crystal & symmetry & case & functional & result \\
\hline
monoclinic Na3Mn2BiO6 & C2/m & at 10 GPa & HSE & V/N 11.2 Å3/atom \\
trigonal Ru6Al4CuNi & P3m1 & on the lattice of Ru6Co4CuNi & r²SCAN & mean nearest-neighbour (NN) spacing 2.504 Å; average Al-site bond length (12 nearest neighbors) 2.612 Å \\